First-principles data

We ran PBE+D3(BJ) on SiS2-type beryllium bromide (uniaxially strained by +3% along [001]) and found that its first-shell Br bond distance (max.) is 2.198 Å and its strain averaged over the two transverse directions is -0.549 %.
We ran PBEsol on Cs₃Cl₂Br in Immm (uniaxially strained by -3.6% along [100]) and found that its first-shell Br bond distance (max.) is 3.559 Å and its strain averaged over the two transverse directions is 1.274 %.